Computed values

Compound; Space group; Case; Functional; Remark; Surface energy [J/m²]
AlIrSc₂; P4/mmm, #123; (110) face, film thickness 9.3 Å; BEEF-vdW; -; 1.5
SrSi2-type BaSi₂; -; (001) face, film thickness 5.0 Å; LDA; doubtful: it includes the strain energy of another functional's geometry; 0.8
ScNbB3; Cmcm; (001) surface, 9.3 Å film; r2SCAN+D3(BJ); doubtful: it includes the strain energy of another functional's geometry; 3.7
CoPd2; C2/m; (100) surface, 19.4 Å film; HSE06; doubtful: it includes the strain energy of another functional's geometry; 1.5
LuBiO2; R-3m; (11-20) surface, 6.8 Å film; vdW-DF-cx; -; 1.2
GaZnCuSe₃; Cm, #8; (010) face, film thickness 7.9 Å; MS1; doubtful: it includes the strain energy of another functional's geometry; 0.3
MoWGe₂Si₂; Amm2, #38; (010) face, film thickness 9.2 Å; N12; doubtful: it includes the strain energy of another functional's geometry; 2.3
IrCrVSi; F4̄3m, #216; (110) face, film thickness 4.1 Å; r2SCAN; doubtful: it includes the strain energy of another functional's geometry; 1.9
VZr₂N₂; C2/m, #12; (001) face, film thickness 11.0 Å; PBEsol; -; 2.6
GaAl4As2Sb3; Cm; (010) surface, 6.3 Å film; LDA; doubtful: it includes the strain energy of another functional's geometry; 0.8
TaW5Mo6; Immm; (001) surface, 6.7 Å film; r2SCAN+SOC; doubtful: it includes the strain energy of another functional's geometry; 3.4
Ge₂Sb₂SeTe₄; Cm, #8; (010) face, film thickness 5.9 Å; r2SCAN+rVV10; doubtful: it includes the strain energy of another functional's geometry; 0.2
Pt₃RuY₄; P4/mmm, #123; (110) face, film thickness 4.8 Å; HSE06; doubtful: it includes the strain energy of another functional's geometry; 1.2
CdTlSb; Pnma, #62; (010) face, film thickness 4.9 Å; r2SCAN; -; 0.4
Ta₃C₂; R3̄m, #166; (112̄0) face, film thickness 9.4 Å; PBEsol; -; 3.8
Y₃AsS₂; P3̄m1, #164; (112̄0) face, film thickness 9.8 Å; PBEsol; -; 1.3
Ti2WAl; P4/mmm; (110) surface, 6.8 Å film; r2SCAN; -; 2.4
GaCuU; P6₃/mmc, #194; (112̄0) face, film thickness 4.6 Å; MACE-MPA-0 (machine-learned potential); -; 1.3
Zr₃S; I4̄, #82; (110) face, film thickness 15.2 Å; LDA; doubtful: it includes the strain energy of another functional's geometry; 1.8
Ni2SeTe2; P-1; (001) surface, 9.9 Å film; SevenNet-0 (machine-learned potential); -; 0.0
PtSr₂H₆; Cmce, #64; (110) face, film thickness 5.1 Å; WC; doubtful: it includes the strain energy of another functional's geometry; 0.7
Ba₂HgSbBi; Cmc2₁, #36; (100) face, film thickness 7.4 Å; WC; doubtful: it includes the strain energy of another functional's geometry; 0.6
ScFeAl2; P4/mmm; (110) surface, 8.3 Å film; PBEsol; -; 1.7
GaCeO₃; Pnma, #62; (001) face, film thickness 5.4 Å; PBEsol; -; 1.1
NiHfSi₃; Cmmm, #65; (100) face, film thickness 3.9 Å; MACE-MPA-0 (machine-learned potential); -; 1.5
AlCuIrRu; P4mm, #99; (110) face, film thickness 8.1 Å; r2SCAN; -; 2.2
MoW₃C₄; Imm2, #44; (100) face, film thickness 5.8 Å; r2SCAN; -; 3.9
Bi₄Ti; P4/mcc, #124; (101) face, film thickness 8.9 Å; vdW-DF; doubtful: it includes the strain energy of another functional's geometry; 0.4
wolframite-type NbGaO₄; -; (010) face, film thickness 16.7 Å; SevenNet-l3i5 (machine-learned potential); -; 1.0
GaCs₃F₆; R3̄, #148; (112̄0) face, film thickness 6.7 Å; PBEsol; -; 0.2
Al₃RuTa₂; P6₃/mmc, #194; (101̄0) face, film thickness 4.4 Å; PBEsol; -; 2.1
CuRhTi₆; I4/mmm, #139; (100) face, film thickness 10.6 Å; PBEsol; -; 2.1